At the r2SCAN level, a V(Al)× center in ordered AgAlSe₀.₅S₁.₅ [C2] (aluminum-rich environment) (remark: ends as Ag on Al's site beside a vacancy of Ag) shows a defect formation enthalpy ΔHf of 5.5 eV.